Simulation summary

Si–N bond cleavage in Si(CH3)(NH2)2-NHSiH3 (SiCN cluster model) by HF with HCl in aqueous solution (3 further explicit waters, etchant at 1 mol/L, its parts already together, associative path) was studied in LC-ωPBE-D3(BJ)/SMD//B3LYP-D4 (remark: this method missed its lab check; no saddle was found, so a constrained structure stands in for it), where its ΔG(TS4) vs. separated reactants (Si–N cleavage, 25 °C) equals -69.7 kJ mol⁻¹.
the wet-etch step in which aqueous HF2⁻ breaks the V-O bond of the V2O5 cluster model VO(OH)2-OVO(OH)2 (3 further explicit waters, etchant at 1 mol/L, a path on which the metal first binds the new group) was studied in ωB97M-V/C-PCM//B3LYP-D4 (remark: this method missed its lab check; includes the metal's uptake of water; the metal may hold too few waters; forms with a further bridge, which can be much lower, were left out), where its ΔG(TS4) vs. separated reactants (V–O cleavage, 25 °C) equals 14.2 kJ mol⁻¹ and its ΔG of the product complex vs. separated reactants (25 °C) equals -10.6 kJ mol⁻¹.
Within ωB97M-V/SMD//B3LYP-D4, aqueous-phase silicon–nitrogen bond scission by H2F3⁻ in silicon oxynitride modeled as the Si(OSiH3)2(NH2)-NHSiH3 cluster (3 further explicit waters, etchant at 1 mol/L, associative path) (remark: this method missed its lab check) is found to have a ΔG(TS4) vs. separated reactants (Si–N cleavage, 25 °C) of -43.5 kJ mol⁻¹ and a ΔG of the product complex vs. separated reactants (25 °C) of -107.3 kJ mol⁻¹.
Within ωB97M-V/SMD//B3LYP-D4, aqueous Si–N bond cleavage in Si(NH2)2(OH)-NHSiH3 (Si3N4 cluster model) by H2O with the assistance of H2SO4 (3 further explicit waters, etchant at 1 mol/L, its parts already together, associative path) (remark: this method missed its lab check) is found to have a G_rel of the 4th TS (H transfer, 25 °C, zero at separated reactants) of -54.1 kJ mol⁻¹ and a ΔG_IM4 relative to the sum of the isolated reactants (adduct, T = 25 °C) of -57.5 kJ mol⁻¹.
Within LC-ωPBE-D3(BJ)/SMD//B3LYP-D4, the aqueous-phase attack of the HF2⁻ ion that cleaves the Si–N bond of SiF3-NHSiH3 (a cluster representing silicon nitride) (6 further explicit waters, etchant at 1 mol/L, associative path) (remark: this method missed its lab check) is found to have a Gibbs energy of the Si–F bond-forming transition state TS4 referenced to infinitely separated reactants at 25 °C of 11.4 kJ mol⁻¹, a ΔG_IM4 relative to the sum of the isolated reactants (adduct, T = 25 °C) of -52.0 kJ mol⁻¹, a Gibbs free energy of the 5th TS referenced to reactants at infinite separation, Si–N bond cleavage and H transfer, T = 25 °C of -22.9 kJ mol⁻¹ and a ΔG of the product complex vs. separated reactants (25 °C) of -51.2 kJ mol⁻¹.
Within LC-ωPBE-D3(BJ)/SMD//B3LYP-D4, the aqueous cleavage of the Si-Si bond of Si(OH)3-SiF3 (a cluster model of silicon) by OH⁻ (3 further explicit waters, etchant at 1 mol/L, associative path) (remark: this method missed its lab check) is found to have a Gibbs energy of the fourth transition state relative to the separated reactants (Si-O forms and 2 H transfers, 25 °C) of 11.2 kJ/mol and a ΔG of the product complex vs. separated reactants (25 °C) of -108.4 kJ mol⁻¹.
Si–N bond cleavage in SiF3-N(CH3)SiH3 (a cluster model of SiCN) by HF in aqueous solution (3 further explicit waters, etchant at 1 mol/L, associative path) was studied in DLPNO-CCSD(T)/CBS//B3LYP-D4 plus ωB97M-V/SMD solvation (remark: this method missed its lab check), where its TS4 free energy referenced to the infinitely separated reactants (Si–N bond rupture and H transfer, 25 °C) equals 5.8 kJ mol⁻¹ and its ΔG of the product complex vs. separated reactants (25 °C) equals -75.9 kJ mol⁻¹.
the aqueous cleavage of the Si-N bond of SiF3-NHSi(OH)3 (a cluster model of silicon nitride) by water (helped by H3PO4) (3 further explicit waters, etchant at 1 mol/L, associative path) was studied in ωB97M-V/C-PCM//B3LYP-D4 (remark: this method missed its lab check; in ωB97M-V/SMD it lies below a neighboring minimum, so is no barrier from that side), where its G_rel of the 4th TS (H transfer, 25 °C, zero at separated reactants) equals -24.2 kJ mol⁻¹ and its Gibbs energy at 25 °C of transition state 5 (2 hydrogen transfers) with respect to the infinitely separated reactants equals 31.6 kJ mol⁻¹.
Within ωB97M-V/SMD//B3LYP-D4, F⁻-induced Si–N bond scission in SiF3-N(SiH3)2 (a cluster representing silicon nitride) in water (4 further explicit waters, etchant at 1 mol/L, associative path) (remark: this method missed its lab check) is found to have a ΔG(TS4) vs. separated reactants (Si–N cleavage, 25 °C) of -38.9 kJ mol⁻¹ and a ΔG of the product complex vs. separated reactants (25 °C) of -59.7 kJ mol⁻¹.
Si-O scission by HF(aq) in SiF3-OHf(OH)3 (Hf silicate cluster) (3 further explicit waters, etchant at 1 mol/L, associative path) was studied in ωB97M-V/SMD//B3LYP-D4 (remark: this method missed its lab check; in ωB97M-V/SMD it lies below a neighboring minimum, so is no barrier from that side; includes the metal's uptake of water; the metal may hold too few waters; forms with a further bridge, which can be much lower, were left out), where its G_rel of the 4th TS (H transfer, 25 °C, zero at separated reactants) equals -64.8 kJ mol⁻¹.
the H3O⁺-promoted hydrolysis of the Si–N bond of the Si3N4 model cluster SiF3-N(SiH3)2 in water (2 further explicit waters, etchant at 1 mol/L, associative path) was studied in LC-ωPBE-D3(BJ)/SMD//B3LYP-D4 (remark: this method missed its lab check), where its ΔG(TS4) vs. separated reactants (Si–N cleavage, 25 °C) equals 44.9 kJ mol⁻¹ and its ΔG of the product complex vs. separated reactants (25 °C) equals -6.9 kJ mol⁻¹.
Within LC-ωPBE-D3(BJ)/SMD//B3LYP-D4, the aqueous-phase attack of the OH⁻ ion that cleaves the Si–N bond of SiF3-NHSi(NH2)3 (a cluster representing silicon nitride) (3 further explicit waters, etchant at 1 mol/L, associative path) (remark: this method missed its lab check) is found to have a ΔG(TS4) vs. separated reactants (Si–N cleavage, 25 °C) of -25.2 kJ mol⁻¹ and a ΔG of the product complex vs. separated reactants (25 °C) of -85.6 kJ mol⁻¹.
the scission by HF(aq) with H3PO4(aq) of the Si–N bond in the Si(NH2)2(OH)-N(SiH3)2 cluster model of SiN_x (3 further explicit waters, etchant at 1 mol/L, its parts already together, associative path) was studied in r2SCAN-D4/SMD//B3LYP-D4 (remark: this method missed its lab check), where its ΔG(TS4) vs. separated reactants (Si–O cleavage, 25 °C) equals -55.6 kJ mol⁻¹, its ΔG_IM4 relative to the sum of the isolated reactants (adduct, T = 25 °C) equals -79.5 kJ mol⁻¹, its Gibbs energy of the fifth transition state relative to the separated reactants (Si-O forms, 25 °C) equals -54.7 kJ/mol, its Gibbs free energy of the fifth intermediate (adduct) relative to the separated reactants at 25 °C equals -81.6 kJ mol⁻¹, its Gibbs energy of the sixth transition state relative to the separated reactants (2 H transfers, 25 °C) equals -59.7 kJ/mol and its relative Gibbs energy of adduct IM6 at 25 °C (separated reactants = 0) equals -76.2 kJ mol⁻¹.
Ge silicate Ge-O scission by H2O2(aq) (cluster model GeF3-OSi(OH)3, no O-O scission) (3 further explicit waters, etchant at 1 mol/L, associative path) was studied in ωB97M-V/SMD//B3LYP-D4 (remark: this method missed its lab check), where its ΔG(TS4) vs. separated reactants (Ge–O cleavage, 25 °C) equals 3.0 kJ mol⁻¹ and its ΔG of the product complex vs. separated reactants (25 °C) equals -1.0 kJ mol⁻¹.
Within ωB97M-V/C-PCM//B3LYP-D4, the breaking of the Zr-O bond in a cluster model of ZrO2, ZrF3-OZr(OH)3, by aqueous H2O2 along a pathway that preserves the latter's O-O bond (3 further explicit waters, etchant at 1 mol/L, a path on which the metal first binds the new group) (remark: this method missed its lab check; includes the metal's uptake of water; the metal may hold too few waters; forms with a further bridge, which can be much lower, were left out) is found to have a ΔG(TS4) vs. separated reactants (Zr–O cleavage, 25 °C) of -109.7 kJ mol⁻¹.
Within ωB97M-V/C-PCM//B3LYP-D4, Si–Si bond scission in SiF3-SiH3 (Si cluster model) by aqueous F⁻ in the presence of NH4⁺ (3 further explicit waters, etchant at 1 mol/L, its parts already together, associative path) (remark: this method missed its lab check; in ωB97M-V/SMD it lies below a neighboring minimum, so is no barrier from that side) is found to have a ΔG(isolated reactants → TS4 with 2 H transfers) at 25 °C of 39.7 kJ mol⁻¹.
Within ωB97M-V/C-PCM//B3LYP-D4, Zr–O bond cleavage in Zr(OH)3-OZr(OH)3 (ZrO2 cluster model) by HO2⁻ in aqueous solution with the anion's O–O bond left intact (3 further explicit waters, etchant at 1 mol/L, a path on which the metal first binds the new group) (remark: this method missed its lab check; includes the metal's uptake of water; the metal may hold too few waters; forms with a further bridge, which can be much lower, were left out) is found to have a ΔG(TS4) vs. separated reactants (Zr–O cleavage, 25 °C) of -149.6 kJ mol⁻¹ and a ΔG of the product complex vs. separated reactants (25 °C) of -154.9 kJ mol⁻¹.
the aqueous cleavage of the Si-O bond of SiF3-OSn(OH)3 (a cluster model of a silicate of Sn) by HF2⁻ (3 further explicit waters, etchant at 1 mol/L, associative path) was studied in r2SCAN-D4/SMD//B3LYP-D4 (remark: this method missed its lab check; in ωB97M-V/SMD it lies below a neighboring minimum, so is no barrier from that side; includes the metal's uptake of water; the metal may hold too few waters; forms with a further bridge, which can be much lower, were left out), where its ΔG(isolated reactants → TS4 with 2 H transfers) at 25 °C equals -83.5 kJ mol⁻¹.
Zr–O bond cleavage in Zr(OH)3-OZr(OH)3 (a cluster model of ZrO2) by H3PO4 in aqueous solution (1 further explicit water, etchant at 1 mol/L, a path on which the metal first binds the new group) was studied in LC-ωPBE-D3(BJ)/SMD//B3LYP-D4 (remark: this method missed its lab check; includes the metal's uptake of water; the metal may hold too few waters; forms with a further bridge, which can be much lower, were left out), where its ΔG(TS4) vs. separated reactants (Zr–O cleavage, 25 °C) equals -64.7 kJ mol⁻¹ and its ΔG of the product complex vs. separated reactants (25 °C) equals -72.6 kJ mol⁻¹.